DFT results

Calculations on the etch step (*O)3Si(OH) + HCl(g) → (*O)2SiCl(OH) + *OH (HCl breaking the Si-O back bond) on α-quartz SiO₂ (101̄0) slab, vicinal silanol coverage 7.6 nm⁻² (1.31 nm² slab model) with RPBE//r²SCAN+rVV10 (remark: r2SCAN+rVV10 missed its lab check on barriers) yield a ΔE‡ relative to the adsorbed reactants of 2.50 eV, a saddle-point energy relative to the separated-reactant asymptote of 2.47 eV and a backward activation energy Ea,b of 0.51 eV.